Calculated properties

formula & symmetry & functional & vibrational free energy (50 K) [meV/atom] & vibrational free energy (100 K) [meV/atom] & vibrational free energy (200 K) [meV/atom] & vibrational free energy (298 K) [meV/atom] & vibrational free energy (600 K) [meV/atom] & vibrational free energy (1000 K) [meV/atom] \\
\hline
Cl2 Hg3 Se2 & I2$_{1}$3 & r²SCAN+rVV10 & 18 & 9 & -23 & -66 & -244 & -539 \\
half-Heusler DyPtSb & - & r2SCAN & 21 & 15 & -11 & -48 & -207 & -477 \\
NH4V(NH3)O(PO4) & P21 & r²SCAN+U+rVV10 & 196 & 195 & 190 & 180 & 126 & 16 \\
Cu1 Se1 Sr1 Te2 Y1 & Cmcm & r²SCAN+rVV10 & 20 & 14 & -13 & -51 & -212 & -487 \\